DFT results

r2SCAN+rVV10 predicts that rhombohedral C22H28Cl6O9 (space group R3m, #160) has an electron effective mass in the ab plane of 23 m0. r²SCAN gives CuSO4 (space group P-42c) an electron effective mass in the ab plane of 6.4 m0 and an electron m* (∥ c) of 4.4 m0. r2SCAN+U gives CrSnO(BO3) (space group Pnma) an electron m* (∥ c) of 1.2 m0, a me*[100] of 1.6 m0 and a me*[010] of 1.6 m0. r2SCAN+rVV10 predicts that monoclinic Ag3SnCl7 (space group Cm, #8) has a me*[010] of 0.39 m0, an effective mass mn* for electrons 5° away from [10−1] of 0.51 m0 and an effective mass mn* for electrons 12° away from [101] of 0.73 m0. r2SCAN+U+rVV10 predicts that tetragonal SrPbMn2Cl8 (space group I-4m2, #119) has an electron effective mass in the ab plane of 0.82 m0 and an electron m* (∥ c) of 2.9 m0. r2SCAN+rVV10 gives Sm2SeCl4 (space group C2/c) an effective mass mn* for electrons 26° away from [101] of 1.6 m0, a me*[010] of 2.0 m0 and an effective mass mn* for electrons 14° away from [10−1] of 7.1 m0. r2SCAN+rVV10 predicts that orthorhombic GaSBr (space group Pmn2_1, #31) has a me*[100] of 0.25 m0, an electron m* (∥ c) of 0.47 m0 and a me*[010] of 0.56 m0. r²SCAN gives monoclinic KNaBe2F6 (space group C2/c, #15) an electron m* at 25° relative to the c axis of 0.59 m0 and a conduction-band effective mass normal to that direction of 0.61 m0. r2SCAN+U gives rhombohedral Sr4NiO6 (space group R-3c, #167) an electron effective mass in the ab plane of 3.7 m0 and an electron m* (∥ c) of 4.3 m0. r2SCAN+rVV10 predicts that triclinic GaIF (space group P-1, #2) has an effective mass mn* for electrons 11° away from [1−11] of 0.20 m0, an electron effective mass me* (19° off the b-axis) of 0.85 m0 and an effective mass mn* for electrons 27° away from [1−10] of 1.5 m0. r²SCAN predicts that orthorhombic PrSi2P6 (space group Cmc2_1, #36) has a me*[100] of 0.65 m0, an electron m* (∥ c) of 0.71 m0 and a me*[010] of 4.1 m0. r²SCAN gives orthorhombic BeAsH (space group Pmc2_1, #26) an electron m* (∥ c) of 0.097 m0, a me*[010] of 0.21 m0 and a me*[100] of 0.29 m0. r2SCAN+rVV10 predicts that Ra3Sc2S6 (space group I4/mmm) has an electron effective mass in the ab plane of 0.67 m0. r²SCAN gives monoclinic Y2SnF8 (space group C2/m, #12) a me*[010] of 1.3 m0, an electron effective mass in a direction tilted 32 degrees from the perpendicular to the ab plane of 1.3 m0 and an effective mass mn* for electrons 14° away from [10−1] of 1.9 m0. r2SCAN+rVV10 gives monoclinic BaAl4Se7 (space group Pc, #7) an electron effective mass in a direction tilted 3 degrees from the perpendicular to the ab plane of 0.39 m0, an effective electron mass at 3° to the a direction of 0.43 m0 and a me*[010] of 0.59 m0. r2SCAN+rVV10 gives orthorhombic CsMgScS3 (space group Cmcm, #63) an electron m* (∥ c) of 0.63 m0 and a me*[100] of 0.83 m0. r²SCAN gives EuTa2O6 (space group Pnma) a me*[010] of 0.97 m0, a me*[100] of 3.2 m0 and an electron m* (∥ c) of 13 m0. r2SCAN+rVV10 gives tetragonal Sr4As2O (space group I4/mmm, #139) an electron effective mass in the ab plane of 0.23 m0 and an electron m* (∥ c) of 0.88 m0. r²SCAN gives orthorhombic NaBaNdGe3O9 (space group P2_12_12_1, #19) a me*[010] of 0.44 m0, a me*[100] of 0.45 m0 and an electron m* (∥ c) of 0.48 m0. r²SCAN predicts that monoclinic NbTe3O9 (space group Cc, #9) has an electron effective mass in a direction tilted 15 degrees from the perpendicular to the ab plane of 1.1 m0, a me*[010] of 2.4 m0 and an effective electron mass at 15° to the a direction of 2.8 m0. r²SCAN predicts that orthorhombic NH4CsF2 (space group Pnma, #62) has a me*[100] of 0.48 m0, an electron m* (∥ c) of 0.52 m0 and a me*[010] of 0.58 m0. r²SCAN predicts that Na4TlF5 (space group C2/m) has a me*[010] of 0.21 m0. r2SCAN+rVV10 gives orthorhombic PbSc2Se4 (space group Pnma, #62) a me*[100] of 0.71 m0, a me*[010] of 0.73 m0 and an electron m* (∥ c) of 1.1 m0. r2SCAN+rVV10 gives monoclinic C17H16ClCuN3O2 (space group P2_1, #4) a me*[100] of 36 m0.